Simulation summary

When PbSnTe2 (space group P4/mmm) is calculated with r²SCAN+rVV10 (remark: doubtful: it includes the strain energy of another functional's geometry), the energy of mixing from PbTe and SnTe in the Fm-3m structure is 7.715 meV/atom.